DFT results

Calculations on a surface Rh atom (bonded to 9 Rh, and to C of the adsorbate; 0.1 Å above the adsorbate-free surface's top heavy atom; one of 4 alike) beside intact adsorbed dicobalt hexacarbonyl tert-butylacetylene on bare Rh(111) (coverage 1.01 per nm²) with r2SCAN on r2SCAN+rVV10 geometries (remark: at best metastable, as a reacted form is lower) yield a ground-state Bader charge of Rh of 0.03 e, an atoms-in-molecules (AIM) charge on Rh with the core vacancy present and its charge counted of -0.09 e and a range of initial-state Rh 3d5/2 core-level shifts among like atoms (max − min) of 0.13 eV.